Compound, Symmetry, System, Method, Result, lab value
cadmium metastannate (CdSnO3), R-3c, +2% biaxial strain in the (0001) plane, r²SCAN, lattice parameter a 5.682 Å; unit cell dimension c 13.58 Å; mass density 7.326 g cm⁻³; average nearest-neighbor distance 2.113 Å; min. Sn–1NN distance 2.086 Å; d_max from Sn to its first coordination shell 2.086 Å, "unstrained CdSnO3 (perovskite type, Pnma): density = 7.615 g/cm³ (X-ray cell volume)"
neptunium disilicide (NpSi2), C2/c, +1% biaxial strain in the (010) plane, PBEsol, lattice parameter a 5.542 Å; b 5.462 Å; unit cell dimension c 7.595 Å; mass density 9.066 g cm⁻³; average nearest-neighbor distance 2.510 Å; min. Np–1NN distance 2.960 Å, unstrained NpSi2 (I41/amd): density = 9.08 g/cm³ (X-ray)
LuPdAl, Pnma, +1.5% uniaxial strain along [001], r²SCAN, lattice parameter a 6.713 Å; b 4.342 Å; unit cell dimension c 7.786 Å; mass density 9.025 g cm⁻³; average nearest-neighbor distance 2.658 Å; min. Pd–1NN distance 2.574 Å, -
PtNiCu2Al6, P3m1, +0.5% biaxial strain in the (0001) plane, r²SCAN, lattice parameter a 4.157 Å; unit cell dimension c 9.898 Å; mass density 6.086 g cm⁻³; average nearest-neighbor distance 2.435 Å; min. Pt–1NN distance 2.495 Å; d_max from Pt to its first coordination shell 2.857 Å, -